Simulation summary

Mo2RuB2 (molybdenum ruthenium boride) (No. 58), single silicon impurity atom; DFT-r2SCAN (remark: it replaces B); heat of solution at saturation 2.04 eV; change of volume 7.5 Å³ per solute atom
altaite (PbTe), (210)-oriented surface, outermost layer PbTe, subsurface PbTe; r²SCAN+rVV10; surface energy 0.44 J/m2
Ir0.254Ni0.746 (No. 225), disordered solid solution; DFT-r2SCAN; mixing energy 21.3 meV/atom; interaction parameter 0.113 eV per shared site; net spin moment 0.67 μB/atom; density 13.2 g/cm³; volume above Vegard's law 2.3 %
Y3CuSnS7 (yttrium copper tin sulfide) (No. 173), (11-20)-oriented surface, outermost layer Y, subsurface Y and 2 S; DFT-r2SCAN; surface energy 0.78 J/m2
2H-MoS2 (No. 194), selenium incorporated on the sulfur sublattice complexed with chlorine incorporated on the sulfur sublattice; DFT-HSE06 (remark: Cl_S–Se_S(0) has its parts in two layers); binding energy (positive if they attract) (Cl_S(0) + Se_S(0) → Cl_S–Se_S(0)) -0.01 eV
bixbyite Y2O3, antimony incorporated on the yttrium sublattice, Wyckoff position 8a (0, 0, 0); DFT-HSE06; transition level above valence band (+2/0) 3.19 eV; transition level below conduction band (+2/0) 2.46 eV; transition level above valence band (0/-2) 4.53 eV; transition level below conduction band (0/-2) 1.12 eV
4H-SiC, silicon vacancy defect complexed with scandium incorporated on the silicon sublattice; DFT-r2SCAN (remark: Sc_Si–v_Si(-2) can rearrange into a lower defect; Sc_Si–v_Si(-3) can rearrange into a lower defect; Sc_Si–v_Si can rearrange into a lower defect); transition level above valence band (-2/-3) 2.24 eV
D019 Fe3Ga, neutral gallium vacancy defect, gallium-rich environment; DFT-r2SCAN; unrelaxed formation energy 2.72 eV; change of net moment 2 μB
ordered Hf0.5Ti0.5O2 (No. 88), nitrogen incorporated on the oxygen sublattice; DFT-HSE06 (remark: further charges may be stable); transition level above valence band (+3/+2) 1.74 eV; transition level below conduction band (+3/+2) 3.22 eV; transition level above valence band (+2/+1) 1.85 eV; transition level below conduction band (+2/+1) 3.12 eV; transition level above valence band (+1/-1) 1.91 eV; transition level below conduction band (+1/-1) 3.06 eV
AlN (aluminum nitride), silicon incorporated on the aluminum sublattice; DFT-HSE06; net spin moment (charge +1) 0 μB; net spin moment (charge -1) 0 μB
BaSnO2 (P21/c), (100) surface, ending in O over Sn and O; DFT-r2SCAN; surface energy 0.46 J/m2
MoFe2 Laves phase (P63/mmc), (10-10) surface, ending in Mo2Fe over 2 Fe; DFT-r2SCAN; work function 4.30 eV